r²SCAN+rVV10 with HSE06 band edges gives magnesium diboride (10-10) deposited on palladium thiophosphate (0001) (remark: this method failed a lab check: a barrier's change between two metals on one substrate) an electron barrier height of 0.55 eV and a hole barrier height of 1.98 eV.